Calculated properties

- MgH2 (Pa-3): HSE calculated energy gap 3.60 eV